We ran r²SCAN ΔSCF on HSE06 geometries on an O atom (bonded to 2 Si at 1.58 to 1.81 Å with an angle of 139°; 0.0 Å from the defect's centre; 4.0 Å into the amorphous SiO2 from the interface) at an O dangling bond (backed by one Si) (charge -1; 4.0 Å into the amorphous SiO2 from the interface) in a stack of SiO2 on Si(001) (remark: atoms' shifts narrowly missed their lab check; one small model of the interface) and found that its defect-induced shift in the O 1s binding energy of the same atom is -2.50 eV. We ran r²SCAN ΔSCF on an O atom (neighbours Ga at 1.88 Å (which has 4 O), Zn at 2.03 Å (3 O), Zn at 2.06 Å (4 O), Zn at 2.34 Å (5 O); 2.49 Å from the defect) at an O vacancy holding one H (charge +1; as H on metal; the missing O was bonded to 1 Ga and 3 Zn; nearest metals Zn at 1.7 Å, Zn at 1.9 Å, Zn at 2.2 Å, Ga at 2.9 Å and Zn at 2.9 Å) in In-Ga-Zn oxide (amorphous, 1:3:6 metal atomic ratio) (remark: not checked against measurements; a learned potential made the glass; without the cell's charged background, about 0.2 eV higher per unit of positive charge) and found that its ΔBE(O 1s) relative to the O mean in the defect-free film is 0.40 eV. We ran r²SCAN ΔSCF on r²SCAN+rVV10 geometries on an O atom (bonded to C) of intact adsorbed CO on clean Ru(0001) (surface coverage 0.99 nm⁻²) (remark: not checked against measurements) and found that its O 1s BE shift (after adding the work function of the surface without adsorbates, reference: O attached to C in CO vapor) is -5.89 eV, its initial-state term of ΔEB(O 1s) relative to O attached to C in CO gas, after adding the work function Φ of the adsorbate-free surface is -0.97 eV and its O 1s core-level shift minus its initial-state part, both relative to O bonded to C in gas-phase CO and with the adsorbate-free surface work function added is -4.92 eV. When Se on O's site in InGaZnO4 (P2/m) (Ga and Zn ordered in rows, charge +4, on the O site with 1 Ga at 1.94 Å and 3 In at 2.21 to 2.23 Å, atom: O with 1 Se at 1.78 Å, 1 Zn at 2.11 Å and 2 In at 2.32 to 2.40 Å, 1.8 Å from the defect) is calculated with r²SCAN ΔSCF (remark: such values missed their lab check), the O 1s binding energy shift with respect to the corresponding site in the pristine bulk is 2.80 eV, the O 1s core-level shift with respect to the site-averaged pristine bulk value is 2.57 eV, the initial-state component of the oxygen 1s XPS chemical shift, referenced to the same crystallographic site in the defect-free host is 2.90 eV and the ΔEB(O 1s) due to final-state effects (vs. the same site in the pristine host) is -0.10 eV. When the mean line of the regular O atoms inside the amorphous SiO2 in a stack of amorphous HfO2 on amorphous SiO2 (model 2) is calculated with HSE06 ΔSCF (remark: one small model of the interface; includes this model's interface dipole), the O 1s core-level shift with respect to the mean binding energy in the a-HfO2 interior is 1.85 eV. When an O atom (neighbours Zn at 1.89 Å (which has 5 O), Ga at 2.01 Å (5 O), In at 2.13 Å (5 O), Ga at 2.13 Å (5 O); 3.83 Å from the defect) at an O vacancy holding two H (charge 0; as two H on metals; the missing O was bonded to 2 In and 1 Ga; nearest metals In at 1.8 Å, Ga at 2.1 Å, In at 2.4 Å, Ga at 3.1 Å and Zn at 3.4 Å) in In-Ga-Zn oxide (amorphous, 3:1:2 metal atomic ratio) is calculated with r²SCAN ΔSCF (remark: not checked against measurements; a learned potential made the glass; includes a lasting rearrangement of the glass), the ΔBE(O 1s) relative to the O mean in the defect-free film is 0.18 eV. When an O atom (in OH; bonded to H, and to C of the surface; donating an H bond to O) of reacted O3 (split into CH3O (with CH3 from the slab, with no bond to the surface) and O2 (on C and Si)) on CH3-terminated amorphous SiO2 (4.1 Si-CH3 nm⁻²) (surface coverage 0.69 nm⁻²) is calculated with r²SCAN ΔSCF on r²SCAN+rVV10 geometries (remark: not checked against measurements; one small patch, and a learned potential made the glass; other products may be lower), the O 1s core-level shift with respect to O bound to another O in gaseous O3 is -3.50 eV, the ΔBE_initial(O 1s) vs O bonded to O in gas-phase O3 is -2.87 eV and the screening contribution to the O 1s binding energy shift vs. O bonded to O in gaseous O3 is -0.63 eV. We ran LAK ΔSCF on r²SCAN geometries on an O atom (neighbours Ga at 1.80 Å (which has 4 O), Zn at 1.95 Å (5 O), Ga at 2.10 Å (6 O); 2.88 Å from the defect) at interstitial H (charge -1; as H on metal; nearest metals In at 1.9 Å, In at 2.0 Å, Ga at 2.8 Å, Ga at 3.0 Å and In at 3.5 Å) in amorphous In-Ga-Zn oxide (In:Ga:Zn = 3:2:1) (remark: not checked against measurements; a learned potential made the glass; the structure isn't a minimum in HSE06; usually not the lowest form at this charge; without the cell's charged background, about 0.2 eV higher per unit of positive charge) and found that its ΔBE(O 1s) relative to the O mean in the defect-free film is 0.04 eV.